First-principles data

| Formula | Space group | Case | Functional | Result |
|---|---|---|---|---|
| rhombohedral niobium gallium fluoride (NbGaF6) | R-3 | - | DD-PBE0 | calculated largest E_g near the Fermi energy 6.440 eV; calculated energy gap between occupied and unoccupied states 6.440 eV |
| TiRh2Al3 intermetallic | - | (110)-cut slab, film thickness ~8 Å, plane indexed on the ordered lattice | vdW-DF3-opt1 | electronic DOS in a window of about ±0.2 eV centered on the Fermi energy 0.651 states/eV per atom |
| orthorhombic calcium aluminum silicide (Ca2AlSi) | Amm2 | - | PBEsol | atomic volume 25 Å3/atom |
| Sn3TeSe8 | - | isolated sheet | HSE06 | ionisation energy 5.9 eV |